According to DFT (r2SCAN), Sc3InAlN5 [No. 160] (-0.75% biaxial strain in the (10-10) plane) has a cell volume per atom of 11.0 Å³ per atom. At the hybrid DFT (HSE06) level, YScIn2N4 [No. 160] (+3% biaxial strain in the (0001) plane) shows a theoretical minimum direct energy gap of 1.911 eV. Experiment gives YAlO3 (perovskite, Pnma) a formation enthalpy of -1813.4 kJ/mol (298 K). At the MACE-MPA-0 (machine-learned potential) level, YAlO3 (yttrium orthoaluminate) [No. 167] shows a ΔH_f of -3.43 eV/atom. According to PBEsol+SOC, FePt3Ni4 [No. 71] has a theoretical bandgap energy of 0.00 eV. At the DFT (PBEsol) level, SrCaZr2O6 [P4/mmm] shows a ΔH_f of -3.30 eV/atom. According to hybrid DFT (HSE06), Zr4BN3 [No. 221] (at 6 GPa) has an average DOS within approximately ±0.2 eV of the Fermi level of 0.267 states/eV per atom. At the vdW-DF-cx level, HfRh5 [No. 65] (+1.5% biaxial strain in the (100) plane) shows an average DOS within approximately ±0.2 eV of the Fermi level of 1.161 states/eV per atom. According to DFT (PBEsol), Mn3Ge [No. 221] (spins 120° order) has a lattice constant a of 3.643 Å, a crystallographic density D_x of 8.158 g cm⁻³ and a mean nearest-neighbor separation of 2.576 Å. At the DFT (r2SCAN) level, B7Bi3As2Sb2 [No. 160] shows an effective mass of electrons of 0.19 m0. At the PET-OMAD-S (machine-learned potential) level, La4SbP2S [No. 10] shows a cell volume per atom of 28.2 Å³ per atom. At the DFT (PBEsol) level, HfFe2 [No. 227] (spins parallel) shows an average DOS within approximately ±0.2 eV of the Fermi level of 0.811 states/eV per atom, a spin polarization P close to the Fermi level of -4.07 % and a maximum local spin moment of 1.725 Bohr magnetons. According to MACE-MPA-0 (machine-learned potential), Hf5RhRu4 [P4/mmm] has a Hill shear modulus of 73.59 GPa, a VRH-averaged elastic modulus E of 194.9 GPa, a C11 of 303.3 GPa, a C12 of 127.8 GPa, a C13 of 131.6 GPa and a C33 of 279.4 GPa.